| crystal | space group | case | method | result |
|---|---|---|---|---|
| SnSi3Ge4 | Cm | -0.8% biaxial strain in the (001) plane | r²SCAN | calculated minimum direct energy gap 0.285 eV |
| MgHfN2 | I-42d | - | r²SCAN | V/N 14.0 Å^3/atom |